Calculated properties

Fm-3m Au(110) on Cmce FeSi2(110)
functional: r2SCAN+rVV10 with HSE06 band edges
remark: this method failed a lab check: a barrier's change between two metals on one substrate
Ec − EF at the interface: 1.26 eV
EF − Ev at the interface: 0.37 eV

P63/mmc ZrNi3(10-10) on Pm-3m BaZrO3(100)
functional: r2SCAN+rVV10 with HSE06 band edges
remark: this method failed a lab check: a barrier's change between two metals on one substrate
Ec − EF at the interface: 1.04 eV
EF − Ev at the interface: 3.64 eV

WNi4 on GaAs(110)
functional: r2SCAN with HSE06 band edges
remark: this method failed its lab check
Ec − EF at the interface: 0.65 eV
EF − Ev at the interface: 0.58 eV

VNi2/ZnTe (001) contact
functional: r2SCAN with HSE06 band edges
remark: this method failed its lab check
Ec − EF at the interface: 1.53 eV
EF − Ev at the interface: 0.43 eV

GaN channel with an amorphous Al0.8Ga0.2O1.29N0.14 dielectric
functional: r2SCAN with hybrid band edges
remark: a learned potential made the glass; this method failed a lab check: barrier for electrons
CBO (Al0.8Ga0.2O1.29N0.14 relative to GaN): 1.754 eV

NbS/4H-SiC (0001) contact
functional: r2SCAN with HSE06 band edges
remark: this method failed its lab check
Ec − EF at the interface: -0.48 eV
EF − Ev at the interface: 3.62 eV

In/F-terminated diamond (001) contact
functional: r2SCAN with HSE06 band edges
remark: this method failed its lab check
Ec − EF at the interface: 1.02 eV
EF − Ev at the interface: 4.28 eV

orthorhombic Ba2In2O5 (100) covered by hexagonal TaB2 (10-12)
functional: r2SCAN+rVV10 with HSE06 band edges
remark: this method failed a lab check: a barrier's change between two metals on one substrate
Ec − EF at the interface: -0.64 eV
EF − Ev at the interface: 2.82 eV